| compound | symmetry | functional | result |
|---|---|---|---|
| CaY2GeC | P4/mmm | DFT (r2SCAN) | mean Ca Bader volume 13.8 Å³; mean Y Bader volume 17.2 Å³; mean Ge Bader volume 44.8 Å³; mean C Bader volume 19.9 Å³ |
| orthorhombic ordered Ba₀.₂₅Sr₀.₃₇₅Ca₀.₃₇₅ | Pmmm | DFT (r2SCAN) | mean Ba Bader volume 45.9 Å³; mean Sr Bader volume 44.6 Å³; mean Ca Bader volume 68.0 Å³ |
| TiRhGa3 | Pm-3m | DFT (r2SCAN) | mean Ti Bader volume 11.1 Å³; mean Rh Bader volume 18.5 Å³; mean Ga Bader volume 15.5 Å³ |
| orthorhombic Cu₈GaGe₂ | Immm | DFT (r2SCAN) | mean Cu Bader volume 12.3 Å³; mean Ga Bader volume 13.2 Å³; mean Ge Bader volume 15.1 Å³ |
| trigonal LaAuAs | P3m1 | DFT (r2SCAN) | mean La Bader volume 22.2 Å³; mean Au Bader volume 26.2 Å³; mean As Bader volume 23.8 Å³ |
| cubic Sc₄NiAl₁₂ | Im3̄m | DFT (r2SCAN) | mean Sc Bader volume 11.8 Å³; mean Ni Bader volume 27.8 Å³; mean Al Bader volume 17.5 Å³ |
| Mg2Cu6P5 | I4/mmm | DFT (r2SCAN) | mean Mg Bader volume 6.3 Å³; mean Cu Bader volume 12.5 Å³; mean P Bader volume 19.6 Å³ |
| C14H10CuO4 | P21/c | r2SCAN+rVV10 | mean Cu Bader volume 11.7 Å³; mean H Bader volume 6.9 Å³; mean C Bader volume 10.0 Å³; mean O Bader volume 14.9 Å³ |